Simulation summary

crystal & case & method & remark & result \\
\hline
clean (2 × 1) Si(001) surface & band of the symmetric stretch of H bonded to two Si (one mode per cell) at the reacting site after the step Si2H6(g) → Si2H5* + H* (at the two atoms of one dimer (bare Si and bare Si)), 2.4 nm² surface cell & PBEsol & not checked against measurements; the product may have lower forms & IR intensity per cell with the field normal to the surface 13 km/mol \\
hydroxylated monoclinic HfO2(001), with 7.6 bridging OH per nm² & band of the O-H stretch of hydrogen-bonded OH bonded to two Hf (the higher in wavenumber of 2 such; one mode per cell) at the reacting site after the step O-H* + SiMe3(NMe2) → O-SiMe3* + HNMe2, 1.1 nm² cell & PBEsol & not checked against measurements; the product may have lower forms; rough, from few k-points & infrared intensity per cell, sum of the two in-plane polarizations 1500 km/mol \\
α-cristobalite SiO2(101) surface with 4.9 single silanol groups per nm² & band of the O-H stretch of weakly hydrogen-bonded OH bonded to Si (one mode per cell) at the reacting site before the step O-H* + SiH2I2 → O-SiH2I* + HI, 1.6 nm² surface cell & rev-vdW-DF2 & not checked against measurements & IR intensity per cell with the field normal to the surface 17 km/mol \\
β-Si3N4(0001) with 6.0 NH2/nm² and 6.0 NH/nm² & band of the antisymmetric N-H stretch of weakly hydrogen-bonded NH2 bonded to Si (5 modes per cell) at the reacting site before the step N-H* + Hf(NMe2)4 → N-Hf(NMe2)3* + HNMe2, 1.5 nm² surface cell & PBEsol & not checked against measurements; rough, from few k-points & infrared intensity per cell, sum of the two in-plane polarizations 180 km/mol \\
(3 OH + H2O)/GaN(0001) with one adsorbate atop every surface Ga & band of the Ga-O stretch of OH bonded to Ga (mixed with the torsion of OH bonded to Ga; motion of the slab's own bonds; 10 modes per cell), 1.0 nm² surface cell & PBEsol & not checked against measurements; the slab has an unscreened polarization field & IR intensity per cell with the field normal to the surface 140 km/mol \\
clean Ru(0001) surface & band of the rock of CH2 bonded to C and three Ru (one mode per cell) at the reacting site before the step Et* + H* → C2H6 (earlier: C2H6 dissociates at a bond to H), 1.0 nm² surface cell & PBEsol & not checked against measurements & IR intensity per cell with the field normal to the surface 0.3 km/mol \\
clean Mo(110) surface & band of the umbrella of CH3 bonded to C (one mode per cell) at the reacting site after the step EtSH → SEt* + H* (EtSH dissociates at a bond to H), 1.1 nm² surface cell & PBEsol & not checked against measurements; the product may have lower forms & IR intensity per cell with the field normal to the surface 0.0 km/mol \\
amorphous Al2O3 with a surface OH density of 7.2 nm⁻² & band of the bend of OH bonded to two Al (the 3rd highest in wavenumber of 6 such; one mode per cell), 1.1 nm² surface cell & rev-vdW-DF2 & not checked against measurements; one small patch, and a learned potential made the glass & IR intensity per cell with the field normal to the surface 5.3 km/mol \\